{"formula": "PaBr₃Cl", "sg": "Cmcm, orthorhombic", "xc": "r2SCAN+rVV10", "calculated least direct gap [eV]": 0.93}
{"formula": "Li₃Mg₅GeBi₃", "sg": "R3m, rhombohedral", "xc": "r2SCAN+rVV10", "calculated least direct gap [eV]": 1.06, "calculated band gap with spin-orbit coupling [eV]": 0.36}
{"formula": "TmCe₂Rb₃S₆", "sg": "C2/m, monoclinic", "xc": "HSE", "remark": "4f levels left out", "calculated least direct gap [eV]": 3.04}
{"formula": "AgLiNa₂Se₂", "sg": "Ibam, orthorhombic", "xc": "HSE", "calculated least direct gap [eV]": 1.85, "calculated band gap with spin-orbit coupling [eV]": 1.82}